Calculated properties

Crystal  Space group  Case  Theory  Remark  Result  experiment
La8N2P4BiSb  Amm2, no. 38  -  PBEsol  -  mean distance from Sb to its 6 nearest neighbours 3.394 Å  -
HfMoFe4  F-43m, no. 216  neutral molybdenum-on-hafnium antisite, 24-atom cell, chemical potentials of the pure elements  r2SCAN  doubtful  formation energy 0.85 eV  -
Co2PtNi  P4/mmm  neutral Co-on-Pt antisite, 32-atom cell, from the pure elements  r2SCAN  -  formation energy 0.61 eV  -
Hf2Zr2SiC2  Cmcm, no. 63  -  PBEsol  -  bulk modulus 179 GPa  -
rhombohedral perovskite LaMnO3  -  -  r2SCAN  -  largest spin moment on one atom 3.556 μB  LaMnO3 (perovskite, Pnma): ordered moment = 3.9 μB (for Mn)
MnZrO3  R3c, no. 161  -  optB88-vdW  -  largest spin moment on one atom 4.418 μB  -
Sc4FeZn3(110)  P4/mmm, no. 123  9.1 Å thick  PBEsol  -  mean distance to the nearest neighbour 2.694 Å; distance between the film's outermost nuclei 6.998 Å; shortest distance between two atoms 2.490 Å  -
Ba3YFe2O9  P-3m1, no. 164  neutral vacant barium site (site 1 of 2), cell size N_atoms = 30  vdW-DF-cx  -  density of states within about 0.4 eV of the Fermi level 0.332 states/eV per atom; spin polarisation near the Fermi level -48.94 %; net spin moment of the cell 12.39 μB; largest spin moment on one atom 2.248 μB  -